First-principles data

ScRu3Al2 in Cmmm
functional: r2SCAN
net magnetization: 0.1 Bohr magnetons per atom

Sc2PtAl3 in R-3m
functional: r2SCAN
worst-axis resistivity scaling figure of merit ρ_0 × λ: 14.0 ×10⁻¹⁶ Ω m²

ZrFeIrAl in F-43m
functional: r2SCAN
mean net atomic charge of Zr from Bader analysis: 1.64 e
mean net atomic charge of Fe from Bader analysis: -0.61 e
mean net atomic charge of Ir from Bader analysis: -2.81 e
mean net atomic charge of Al from Bader analysis: 1.78 e

Rb6CuSi2O8 in P-1
functional: r2SCAN+U
ΔH_f: -2.2 eV per atom

Sn2P3O10 in P2_1/m
functional: HSE06
calculated E_g (with SOC): 0.00 eV

NiPdPtIn in F-43m
functional: r2SCAN
R(450 nm): 52 %
R(550 nm): 54 %
R(633 nm): 49 %
R(650 nm): 51 %

FeCoSi in P6_3/mmc
functional: r2SCAN
ΔH_f: -0.2 eV per atom

TiNb3Sn2B2 in P3m1, 119Sn Mössbauer effect
functional: r2SCAN
site-averaged isomer shift δ_IS (CaSnO3 or SnO2 reference): 1.98 mm/s

MgRuBi in P4/nmm
functional: r2SCAN
bulk modulus B_0: 79 GPa

Cs3RbRh2O6 in C2/m
functional: r2SCAN+rVV10
electron DOS effective mass: 17 m_e
CB effective density of states at room temperature: 1.8e+21 cm^-3
energy distance to the next-lowest conduction band with the same spin orientation: 0.00 eV
m*_DOS,h: 21 m_e
N_V (300 K): 2.3e+21 cm^-3
energy separation to the next valence band of the same spin: 0.01 eV

TaNiIr2 in P4/mmm
functional: r2SCAN
Re(ε) at 633 nm: 22
imaginary part of the dielectric function at 633 nm: 37

Sc3Fe4Ge2Si2 in Immm
functional: r2SCAN
ΔH_f: -0.6 eV per atom